Simulation summary

| compound | symmetry | case | theory | formation energy per atom [eV per atom] |
|---|---|---|---|---|
| Mg0.125Ni0.875MoO4 | P2/c | disordered solid solution | r²SCAN+U | -1.8 |